Computed values

## a shorted capacitor of tetragonal (P4mm) BaTiO3 (001) between VN(001) electrodes, 16 cation planes thick, ending in TiO2 below and BaO above, rock-salt VN strained to fit the film, abrupt single-domain model, polarized toward the top interface
r²SCAN+rVV10 results
remark: not checked against measurements; carriers spilled into the film in r2SCAN+rVV10, so barriers and fields reflect a pinned band edge, not the interface
out-of-plane polarization ratio P_mid-film/P_bulk: 101 %

## MFM capacitor at V = 0 (film: Pca21 Hf0.5Zr0.5O2 (001), both electrodes: W (110)), 8 cation planes thick, ordered alloy, bcc W strained to fit the film, abrupt single-domain model, polarization counted from cubic fluorite, with Zr in place of all the outermost cations at its top interface, polarized away from the top interface
r²SCAN+rVV10 results
remark: not checked against measurements
out-of-plane polarization ratio P_mid-film/P_bulk: 107 %

## MFM capacitor at 0 V (ferroelectric: Pca21 Hf0.5Zr0.5O2 (001), both electrodes: Ni (001)), 6-cation-plane slab with ordered cations, fcc Ni epitaxially strained to the slab, atomically abrupt contacts, no domain walls, zero of polarization at cubic fluorite
r²SCAN+rVV10 results
remark: not checked against measurements; rough, as the film has no bulk-like middle
out-of-plane polarization ratio P_mid-film/P_bulk: 109 %

## hexagonal wurtzite Ga0.67Sc0.33N(0001) slab between the Ni-terminated (001) surfaces of two NiAl electrodes shorted together, single-domain ordered alloy film of 8 cation planes, less abundant cation in zigzag chains, atomically sharp contacts to CsCl-type NiAl strained to the film
r²SCAN+rVV10 results
remark: not checked against measurements
out-of-plane polarization ratio P_mid-film/P_bulk: 99 %